DFT results

Within HSE06 hybrid DFT, FrRbMnF5 (francium rubidium manganese fluoride) (space group Pmmm) is found to have a hole mass (harmonic mean over directions) of 2.620 m_e, a shear modulus (Hill average) of 10.87 GPa, a Young's modulus (Hill average) of 27.85 GPa, a largest spin moment on one atom of 3.465 μB, a Poisson's ratio (Hill average) of 0.281 and a longitudinal speed of sound in a polycrystal of 2.842 km/s.
ZnAl2SnO6 (zinc aluminum tin oxide) (space group R3) (ordered R3 structure with 77% unlike-atom pairs) was studied in r2SCAN meta-GGA, where its hole mass (harmonic mean over directions) equals 2.211 m_e and its energy relative to the R3 order with 100% unlike pairs equals 5.136 meV/atom.
Within PBEsol+D3(BJ), C10H6Cl2N2S2 (space group P-1) (at 1 GPa) (remark: doubtful) is found to have a hole mass (harmonic mean over directions) of 6.609 m_e.
C10H8Br2Cl2N2Pd (space group P-1) (at 1 GPa) was studied in r²SCAN+D3(BJ)-ATM (remark: doubtful), where its hole mass (harmonic mean over directions) equals 3.556 m_e.
Within DFT-LDA, BiCrCl6 (bismuth chromium chloride) (space group C2) (at the lattice parameters of BiCrBr6) (remark: doubtful) is found to have a hole mass (harmonic mean over directions) of 6.668 m_e.
Sb4TeSe3Cl4 (space group P3m1) (-2.4% biaxial strain in the (0001) plane) was studied in r²SCAN+D3(BJ), where its hole mass (harmonic mean over directions) equals 0.896 m_e, its energy relative to the unstrained cell equals 5.449 meV/atom and its mean in-plane stress, positive in tension equals -1.303 GPa.
Within rVV10, SiH2Br2 (space group C2/c) (at p = 2 GPa) (remark: doubtful) is found to have a hole mass (harmonic mean over directions) of 1.406 m_e.
Within r2SCAN meta-GGA, Pb4CdS4Te (space group I4/m) (ε_[100] = -0.5%, uniaxial) (remark: doubtful) is found to have a hole mass (harmonic mean over directions) of 0.390 m_e.
AgPO3 (space group R-3) (at the lattice parameters of AgVO3) was studied in DFT-LDA (remark: doubtful), where its hole mass (harmonic mean over directions) equals 1.517 m_e.
Within r²SCAN+rVV10, PbMg7S6Se2 (space group P3m1) is found to have a hole mass (harmonic mean over directions) of 4.212 m_e.
Ga2Al4Sb3As3 (space group Cm) was studied in r2SCAN meta-GGA, where its hole mass (harmonic mean over directions) equals 0.185 m_e.
Within MS-B86bl, ScAgSe2 (scandium silver selenide) (space group P-42_1m) is found to have a hole mass (harmonic mean over directions) of 0.409 m_e.
Within r2SCAN meta-GGA, CuInC4N4 (space group P-43m) (remark: doubtful) is found to have a hole mass (harmonic mean over directions) of 5.984 m_e.
Within r2SCAN meta-GGA, Na2CdGeS4 (space group I-42m) is found to have a hole mass (harmonic mean over directions) of 1.459 m_e.
Al3GaO4 (space group C2) (+2% biaxial strain in the (001) plane) was studied in DFT (PBEsol), where its hole mass (harmonic mean over directions) equals 1.136 m_e, its median energy of the optical transitions equals 6.224 eV, its energy relative to the unstrained cell equals 8.717 meV/atom and its mean in-plane stress, positive in tension equals 5.527 GPa.
Within r2SCAN meta-GGA, Ga5C3N (space group P63mc) is found to have a hole mass (harmonic mean over directions) of 0.454 m_e, a shear modulus (Hill average) of 104.5 GPa, a Young's modulus (Hill average) of 255.8 GPa, an elastic constant C11 of 331.2 GPa and an elastic constant C12 of 111.0 GPa.